| Crystal | Method | Shortest distance to an Rh atom at the transition state of the lowest-barrier hop [Å] | h_TS of the easiest hop (zero at the clean surface's outermost atom) [Å] | Bader charge in the transition state (TS) of the easiest hop [e] | Size of the adatom's Hirshfeld spin moment at the activated state of the easiest hop [Bohr magnetons] |
|---|---|---|---|---|---|
| single H atom adsorbed on Rh(110) | PBEsol | 1.79 | 0.44 | -0.10 | 0.00 |